Task: estimate the r²SCAN+rVV10 result for a neutral vacancy on the Ga sublattice (V_Ga) in Sc2NiGa intermetallic (P4/mmm) (32-atom host supercell).
Answer: D(E) averaged from about 0.4 eV below to about 0.4 eV above EF 0.604 states/eV per atom

Q: What does r2SCAN give for niobium molybdenum ruthenium nitride (NbMo2RuN4) (P3m1)?
A: The D(E) averaged from about 0.4 eV below to about 0.4 eV above EF is 0.447 states/eV per atom.

Q: What does r2SCAN give for a neutral vacancy on the Fe sublattice (V_Fe) in manganese iron germanide (Mn5FeGe3) (P63/mcm) (36-atom host supercell)?
A: The D(E) averaged from about 0.4 eV below to about 0.4 eV above EF is 0.555 states/eV per atom, the spin polarization around the Fermi energy is -40.46 %, the net spin magnetization integrated over the cell is 74.09 μB and the maximum local spin moment is 3.557 μB.

Task: estimate the PBEsol result for a neutral C-on-S antisite in V4ZnC2S (P-6m2) (32-atom cell).
Answer: D(E) averaged from about 0.4 eV below to about 0.4 eV above EF 0.533 states/eV per atom

Task: estimate the AM05 result for WMo2Ga intermetallic (P42/mmc).
Answer: D(E) averaged from about 0.4 eV below to about 0.4 eV above EF 0.420 states/eV per atom

Q: What does rVV10 give for a Zn dopant on a Ga site (Zn_Ga) (site 1 of 3) in indium gallium telluride (InGa3Te4) (P63mc) (1 out of 18)?
A: The D(E) averaged from about 0.4 eV below to about 0.4 eV above EF is 0.103 states/eV per atom.

Q: What does PBEsol give for a Zn dopant on a Cu site (Zn_Cu) in barium magnesium copper silicide (BaMgCu2Si2) (P-3m1) (5.56% Zn doping)?
A: The D(E) averaged from about 0.4 eV below to about 0.4 eV above EF is 0.442 states/eV per atom.

Task: estimate the r2SCAN result for Re substituting for Si in A15 Mo3Si (Pm-3n) (1 in 8).
Answer: D(E) averaged from about 0.4 eV below to about 0.4 eV above EF 0.573 states/eV per atom